Simulation summary

## inward diffusion of O at the Si-terminated C54-TiSi2(111) surface, axes a < b < c, the most weakly bound atom of an adsorbed layer of 4.4 O atoms/nm² (3 per cell), with the others left on the surface, from its most stable site up to 2.15 Å deep to that 2.15 to 4.3 Å deep
r²SCAN+rVV10 on rescaled rev-vdW-DF2 geometries results
remark: not checked against measurements; the clean surface is partly reconstructed; metastable, as a structure with a displaced host atom lies lower; not the effective barrier, as the route passes a lower minimum that would trap the atom
transition-state energy relative to the initial state, excluding zero-point energy: 1.43 eV

## transfer of one hydrogen atom from HCOOH* to the surface, leaving COOH*, on Rh(111) initially covered with 1.9 EtCp groups/nm², surface cell area 1.57 nm²
optB88-vdW//rev-vdW-DF2 results
remark: the same calculation in rev-vdW-DF2 missed its lab check on clean surfaces' barriers; the clean surface's cell may differ in width; the clean surface's value is doubtful
TS energy shift, covered minus clean surface, gas-referenced: 0.05 eV

## HF-mediated splitting of the Ge–O bond in the GeF₃-OSi(OH)₃ cluster model of germanium silicate in aqueous media, associative pathway, 3 additional explicit waters, etchant concentration 1 mol/L
ωB97M-V/SMD//B3LYP-D4 results
remark: this method missed its lab check; no saddle was found, so a constrained structure stands in for it
ΔE_elec of TS1 (Ge-O formation) vs. separated reactants: -36.1 kJ/mol

## α-cristobalite SiO₂(101) with 4.9 single Si-OH groups per nm², reaction O-SbBr2* + H2O → O-SbBr(OH)* + HBr (co-reactant's ligand exchange; following O-H* + SbBr3 → O-SbBr2* + HBr; the grafted Sb is bonded to one O of the surface), 1.63 nm² surface cell
ωB97M-V//r²SCAN+rVV10 with a CCSD(T) cluster correction results
remark: not checked against measurements
ΔE_ads before reaction (negative if bound): -0.65 eV
ΔE_rxn from the separated reactants to the separated products: 0.53 eV
reaction energy excluding product desorption (separated reactants to adsorbed products): 0.26 eV
energy of desorption of the gaseous product: 0.26 eV